Relaxed structures from a DFT study of the reaction Si-H* + InMe3 → Si-InMe2* + CH4 (ligand exchange on a hydrogen-ended surface) on 4H-SiC(0001), with one H on each top Si atom

They can include metastable forms, forms that only their symmetry keeps from distorting, and reference structures, such as a clean host or a free molecule. Many lattices were held, and may come from another functional. Learned potentials proposed many of the starting structures, and made any amorphous part.

A slab (50 C, 29 H, 1 In and 48 Si atoms), relaxed in r2SCAN+rVV10 with the first 36 atoms held:
128
Lattice="10.6518 0 0 -5.3259 9.2248 0 0 0 27.5" pbc="T T F"
H 0 0 6
H 5.326 0 6
H 2.663 1.537 6
H 7.989 1.537 6
H 0 3.075 6
H 5.326 3.075 6
H -2.663 4.612 6
H 2.663 4.612 6
H 0 6.15 6
H 5.326 6.15 6
H -2.663 7.687 6
H 2.663 7.687 6
C 0 0 7.098
C 5.326 0 7.098
C 2.663 1.537 7.098
C 7.989 1.537 7.098
C 0 3.075 7.098
C 5.326 3.075 7.098
C -2.663 4.612 7.098
C 2.663 4.612 7.098
C 0 6.15 7.098
C 5.326 6.15 7.098
C -2.663 7.687 7.098
C 2.663 7.687 7.098
Si 3.551 0 7.729
Si 8.877 0 7.729
Si 0.888 1.537 7.729
Si 6.214 1.537 7.729
Si -1.775 3.075 7.729
Si 3.551 3.075 7.729
Si 0.888 4.612 7.729
Si 6.213 4.612 7.729
Si -1.775 6.15 7.729
Si 3.551 6.15 7.729
Si -4.438 7.687 7.729
Si 0.888 7.687 7.729
C 3.551 0 9.615
C 8.877 0 9.615
C 0.887 1.538 9.615
C 6.213 1.538 9.615
C -1.775 3.075 9.615
C 3.551 3.076 9.615
C 0.888 4.613 9.615
C 6.214 4.613 9.615
C -1.775 6.15 9.615
C 3.551 6.15 9.615
C -4.438 7.687 9.615
C 0.888 7.687 9.615
Si 0 0 10.244
Si 5.326 0 10.243
Si 2.663 1.538 10.243
Si 7.989 1.537 10.243
Si 0 3.076 10.243
Si 5.326 3.076 10.243
Si -2.663 4.613 10.244
Si 2.664 4.613 10.244
Si 0 6.15 10.244
Si 5.326 6.15 10.244
Si -2.663 7.687 10.244
Si 2.663 7.687 10.244
C 0.001 0 12.126
C 5.326 -0.001 12.125
C 2.663 1.539 12.125
C 7.988 1.537 12.125
C 0.001 3.076 12.125
C 5.327 3.076 12.125
C -2.664 4.613 12.127
C 2.664 4.614 12.127
C 0 6.15 12.128
C 5.326 6.15 12.125
C -2.664 7.688 12.126
C 2.664 7.686 12.127
Si 1.776 0.001 12.759
Si -0.888 1.538 12.756
Si 4.438 1.537 12.757
Si 1.776 3.076 12.76
Si 7.102 3.075 12.758
Si -0.889 4.613 12.76
Si 4.441 4.615 12.765
Si 1.776 6.15 12.761
Si 7.097 6.151 12.763
Si -0.889 7.687 12.76
Si 4.441 7.684 12.764
Si 1.776 9.224 12.761
C -0.889 1.541 14.645
C 4.437 1.533 14.645
C 1.776 0 14.652
C 7.102 0.001 14.656
C 1.775 3.075 14.655
C 7.102 3.076 14.651
C -0.888 4.613 14.655
C 4.44 4.612 14.654
C -3.552 6.151 14.653
C 1.777 6.151 14.655
C -0.887 7.687 14.654
C 4.44 7.688 14.654
Si -0.003 0.004 15.259
Si 5.325 0.001 15.269
Si 2.665 1.537 15.268
Si 7.991 1.54 15.267
Si -0.001 3.074 15.268
Si 5.323 3.071 15.261
Si 2.668 4.612 15.264
Si 7.985 4.617 15.26
Si 5.326 6.15 15.343
Si 0.001 6.15 15.269
Si -2.664 7.685 15.264
Si 2.67 7.688 15.264
H -0.007 0.027 16.745
H 5.327 3.042 16.746
H 5.323 0.005 16.76
H 2.67 1.538 16.759
H 7.996 1.542 16.758
H -0.004 3.07 16.759
H 2.672 4.622 16.76
H 7.973 4.626 16.758
H 0.001 6.151 16.761
H -2.669 7.679 16.759
H 2.682 7.677 16.762
In 5.364 6.11 17.984
H 4.318 3.678 18.81
H 5.454 8.782 18.833
H 6.069 3.674 19.037
C 5.165 4.28 19.144
C 5.648 7.816 19.297
H -3.969 7.801 19.652
H 5.036 4.535 20.198
H 4.995 7.69 20.165

A slab (50 C, 29 H, 1 In and 48 Si atoms), relaxed in r2SCAN+rVV10 with the first 36 atoms held:
128
Lattice="10.6518 0 0 -5.3259 9.2248 0 0 0 27.5" pbc="T T F"
H 0 0 6
H 5.326 0 6
H 2.663 1.537 6
H 7.989 1.537 6
H 0 3.075 6
H 5.326 3.075 6
H -2.663 4.612 6
H 2.663 4.612 6
H 0 6.15 6
H 5.326 6.15 6
H -2.663 7.687 6
H 2.663 7.687 6
C 0 0 7.098
C 5.326 0 7.098
C 2.663 1.537 7.098
C 7.989 1.537 7.098
C 0 3.075 7.098
C 5.326 3.075 7.098
C -2.663 4.612 7.098
C 2.663 4.612 7.098
C 0 6.15 7.098
C 5.326 6.15 7.098
C -2.663 7.687 7.098
C 2.663 7.687 7.098
Si 3.551 0 7.729
Si 8.876 0 7.729
Si 0.888 1.537 7.729
Si 6.214 1.537 7.729
Si -1.775 3.075 7.729
Si 3.551 3.075 7.729
Si 0.888 4.612 7.729
Si 6.214 4.612 7.729
Si -1.775 6.15 7.729
Si 3.551 6.15 7.729
Si -4.438 7.687 7.729
Si 0.888 7.687 7.729
C 3.551 0 9.615
C 8.877 0 9.616
C 0.888 1.537 9.615
C 6.214 1.537 9.615
C -1.775 3.075 9.615
C 3.551 3.075 9.616
C 0.888 4.612 9.616
C 6.214 4.612 9.615
C -1.775 6.15 9.616
C 3.551 6.15 9.615
C -4.438 7.687 9.615
C 0.888 7.687 9.615
Si 0.001 0 10.244
Si 5.326 0 10.243
Si 2.663 1.537 10.244
Si 7.99 1.538 10.243
Si 0 3.074 10.243
Si 5.326 3.075 10.243
Si -2.663 4.612 10.244
Si 2.663 4.613 10.244
Si 5.326 6.15 10.244
Si 0 6.15 10.243
Si -2.663 7.687 10.244
Si 2.663 7.686 10.244
C 0.001 -0.001 12.126
C 5.325 0 12.126
C 2.664 1.538 12.127
C 7.99 1.537 12.125
C 0.001 3.074 12.125
C 5.326 3.075 12.126
C -2.663 4.612 12.126
C 2.663 4.613 12.126
C 5.326 6.15 12.124
C 0 6.151 12.126
C -2.663 7.687 12.127
C 2.663 7.686 12.125
Si 1.775 0 12.76
Si 7.101 0 12.757
Si -0.887 1.536 12.76
Si 4.439 1.538 12.761
Si 1.776 3.075 12.759
Si 7.101 3.075 12.758
Si -0.887 4.612 12.758
Si 4.441 4.616 12.762
Si 1.776 6.15 12.759
Si 7.098 6.15 12.764
Si -0.888 7.687 12.761
Si 4.44 7.684 12.762
C 7.099 0.003 14.645
C -0.884 4.611 14.646
C -0.888 1.537 14.656
C 4.438 1.537 14.655
C 1.775 3.074 14.652
C 7.1 3.075 14.65
C 4.439 4.613 14.651
C -3.551 6.148 14.652
C 1.776 6.15 14.653
C -0.887 7.687 14.656
C 4.437 7.686 14.65
C -3.551 9.224 14.654
Si 5.328 0 15.269
Si 2.662 1.537 15.269
Si 7.986 1.537 15.267
Si 0 3.076 15.269
Si 5.324 3.08 15.261
Si -2.66 4.613 15.261
Si 2.666 4.611 15.261
Si 0.001 6.148 15.268
Si 5.326 6.151 15.339
Si -2.665 7.682 15.264
Si 2.663 7.693 15.262
Si 5.323 9.219 15.261
H -2.643 4.596 16.746
H 2.646 7.714 16.747
H 5.336 0.003 16.76
H 2.661 1.537 16.76
H 7.983 1.535 16.758
H -0.001 3.079 16.759
H 5.322 3.095 16.758
H 2.674 4.606 16.756
H -0.002 6.143 16.76
H -2.678 7.684 16.759
H 5.328 9.2 16.759
In 5.311 6.132 17.976
H -2.721 5.798 18.803
H 2.684 6.441 18.789
H 7.019 4.316 19.104
H 3.586 7.924 19.118
C 6.978 5.407 19.164
C 3.631 6.832 19.162
H 6.837 5.697 20.207
H 3.768 6.528 20.202

A slab (50 C, 29 H, 1 In and 48 Si atoms), relaxed in r2SCAN+rVV10 with the first 36 atoms held:
128
Lattice="10.6518 0 0 -5.3259 9.2248 0 0 0 27.5" pbc="T T F"
H 0 0 6
H 5.326 0 6
H 2.663 1.537 6
H 7.989 1.537 6
H 0 3.075 6
H 5.326 3.075 6
H -2.663 4.612 6
H 2.663 4.612 6
H 0 6.15 6
H 5.326 6.15 6
H -2.663 7.687 6
H 2.663 7.687 6
C 0 0 7.098
C 5.326 0 7.098
C 2.663 1.537 7.098
C 7.989 1.537 7.098
C 0 3.075 7.098
C 5.326 3.075 7.098
C -2.663 4.612 7.098
C 2.663 4.612 7.098
C 0 6.15 7.098
C 5.326 6.15 7.098
C -2.663 7.687 7.098
C 2.663 7.687 7.098
Si 3.551 0 7.729
Si 8.877 0 7.729
Si 0.888 1.537 7.729
Si 6.214 1.537 7.729
Si -1.775 3.075 7.729
Si 3.551 3.075 7.729
Si 0.888 4.612 7.729
Si 6.213 4.612 7.729
Si -1.775 6.15 7.729
Si 3.551 6.15 7.729
Si -4.438 7.687 7.729
Si 0.888 7.687 7.729
C 3.551 0.001 9.615
C 8.877 0 9.615
C 0.888 1.538 9.615
C 6.214 1.537 9.614
C -1.775 3.075 9.615
C 3.551 3.075 9.615
C 0.888 4.613 9.615
C 6.214 4.613 9.614
C 3.551 6.15 9.615
C -1.775 6.15 9.615
C -4.438 7.687 9.614
C 0.888 7.687 9.615
Si 0.001 0 10.243
Si 5.326 0 10.243
Si 2.663 1.538 10.243
Si 7.989 1.537 10.242
Si 0 3.076 10.243
Si 5.326 3.076 10.243
Si -2.663 4.613 10.243
Si 2.663 4.613 10.244
Si 0 6.15 10.243
Si 5.326 6.15 10.243
Si -2.663 7.688 10.243
Si 2.663 7.687 10.244
C 0.001 0 12.125
C 5.326 0 12.125
C 2.663 1.539 12.125
C 7.989 1.537 12.124
C 0.001 3.076 12.125
C 5.327 3.076 12.124
C -2.664 4.613 12.125
C 2.664 4.614 12.127
C 0 6.15 12.127
C 5.325 6.15 12.123
C -2.663 7.688 12.125
C 2.663 7.687 12.126
Si 1.776 0.001 12.758
Si 7.102 -0.001 12.76
Si -0.888 1.538 12.756
Si 4.438 1.538 12.757
Si 1.776 3.076 12.76
Si 7.101 3.075 12.757
Si -0.889 4.613 12.76
Si 4.441 4.615 12.763
Si 1.776 6.15 12.759
Si 7.097 6.151 12.761
Si -0.888 7.688 12.759
Si 4.441 7.685 12.762
C -0.889 1.541 14.644
C 4.437 1.534 14.647
C 7.101 3.076 14.649
C -3.552 6.152 14.649
C 4.44 7.688 14.65
C 1.775 0 14.652
C 7.102 0.001 14.656
C 1.775 3.075 14.654
C -0.888 4.613 14.655
C 4.439 4.612 14.651
C 1.777 6.151 14.653
C -0.886 7.688 14.651
Si 5.325 0 15.269
Si 10.648 0.004 15.261
Si 2.664 1.537 15.268
Si 7.991 1.541 15.266
Si -0.001 3.074 15.268
Si 5.323 3.072 15.261
Si 2.668 4.613 15.262
Si 7.984 4.617 15.258
Si 0.001 6.151 15.268
Si 5.326 6.15 15.337
Si -2.663 7.685 15.261
Si 2.67 7.688 15.261
H -0.013 0.024 16.747
H 5.33 3.052 16.747
H 5.321 0.002 16.76
H 2.669 1.537 16.759
H 7.994 1.545 16.758
H -0.004 3.07 16.759
H 2.67 4.624 16.757
H 7.967 4.628 16.757
H 0.002 6.152 16.759
H -2.658 7.675 16.754
H 2.685 7.676 16.759
In 5.355 6.145 17.973
H 4.202 3.758 18.772
H -4.084 8.504 18.757
H 5.932 3.733 19.128
H 4.841 8.576 19.12
C 5.032 4.353 19.157
C 5.726 7.933 19.151
H 4.832 4.63 20.194
H 5.924 7.658 20.189
